Calculated properties

r2SCAN+rVV10 gives BaCaNI (R-3m) a calculated E_P at the smallest direct gap of 0.01 eV.
r2SCAN with independent particles and HSE06's gap predicts that hexagonal InGaO3 (P6_3/mmc) has a high-frequency dielectric constant ε_∞ in the independent-particle approximation of 3.76, a constringence of 29.6, a variation of the optical absorption onset with polarisation of 0.59 eV and an absorption coefficient at 589 nm of 0.00 per μm.
r2SCAN meta-GGA gives ScGaO3 (C2/m) a net magnetic moment μ of 0.0 Bohr magnetons per atom.
r2SCAN+rVV10 predicts that Cs2NaErCl6 (Fm-3m) (remark: 4f moments left out) has a net magnetic moment μ of 0.0 Bohr magnetons per atom.
r2SCAN+rVV10 gives MgAl2SiAs4 (I-4) a mass per unit volume of 3.67 g/cm3, an E_compound − E_competing phases of 35 meV/atom and a cohesive energy of the solid of 3.77 eV atom⁻¹.
r2SCAN, at 0 K, by one route predicts that double perovskite Sr2DyNbO6 has a spontaneous polarization of 0.0 μC cm⁻².
r2SCAN, averaged at 300 K predicts that Cd4P2Se (P4_2/nmc) has a ⟨m_h*⟩ of 0.55 m₀.
r2SCAN meta-GGA gives MgPo6Te2 (P4/nmm) a mass per unit volume of 7.58 g/cm3, a cohesive energy of the solid of 2.31 eV atom⁻¹ and a DOS at E_F of 0.431 per eV per atom.